CHCCHCHC adsorbed on the Ru(10-11) surface | rev-vdW-DF2 | shortest C–Ru bond length between adsorbate and surface 2.02 Å | d_max(C-C) within the adsorbate 1.46 Å | max. C-H bond length (adsorbate) 1.10 Å